Simulation summary

## amorphous In-Ga-Zn oxide (In:Ga:Zn = 1:1:4), In atom (bonded to 4 O; 2.75 Å from the defect) at interstitial H (charge +1; as a hydroxyl; nearest metals Zn at 2.4 Å, Ga at 2.4 Å, Zn at 2.6 Å, In at 2.7 Å and Ga at 3.3 Å)
HSE06 on r2SCAN geometries results
remark: such values missed their lab check, which had only other elements; a learned potential made the glass; includes a lasting rearrangement of the glass
quadrupole coupling C_Q of ¹¹⁵In: 225 MHz

## non-crystalline In2O3, In atom (bonded to 5 O at 2.12 to 2.20 Å), pristine structure from quench run 7
r²SCAN results
remark: such values missed their lab check, which had only other elements; a learned potential made the glass
quadrupole coupling C_Q of ¹¹⁵In: 293 MHz
field-gradient asymmetry η: 0.24

## amorphous In-Zn mixed oxide with a molar In-to-Zn ratio of 1:1, In atom (bonded to 5 O; to 4 O without the defect; 2.55 Å from the defect) at interstitial H (charge +1; as a hydroxyl; nearest metals In at 2.6 Å, Zn at 2.6 Å, In at 2.6 Å, In at 2.7 Å and In at 3.2 Å)
LAK on r2SCAN geometries results
remark: such values missed their lab check, which had only other elements; a learned potential made the glass
quadrupole coupling C_Q of ¹¹⁵In: 220 MHz

## amorphous In-Zn mixed oxide with a molar In-to-Zn ratio of 5:1, In atom (bonded to 5 O; 3.22 Å from the defect) at interstitial H (charge +1; as a hydroxyl; nearest metals In at 2.7 Å, Zn at 2.7 Å, In at 2.8 Å, In at 2.9 Å and In at 3.2 Å)
r²SCAN results
remark: such values missed their lab check, which had only other elements; a learned potential made the glass; includes a lasting rearrangement of the glass
quadrupole coupling C_Q of ¹¹⁵In: 136 MHz
field-gradient asymmetry η: 0.58